First-principles data

Crystal & Space group & Functional & Resistivity times mean free path along worst axis [×10⁻¹⁶ Ω m²] & Spin polarisation of current [%] \\
\hline
CoNi2Rh9 & P4/mmm & r²SCAN & 6.65 & 8 \\